Simulation summary

cubic Y2O3 (Ia-3), Al on Y's site next to a vacancy of O, charge -1, spin 1/2, on the Y site with 6 O at a mean 2.28 Å, about C1 symmetry, nucleus: Al with 2 O at 1.80 to 1.81 Å, part of the defect, 3.31 Å from the atom with the most spin by PBEsol on HSE06 geometries (remark: the isotropic part lacks core polarization) -> ²⁷Al Fermi contact coupling A_iso -59.5 MHz, ²⁷Al dipolar hyperfine coupling b (A_∥ = a_iso + 2b) 13.3 MHz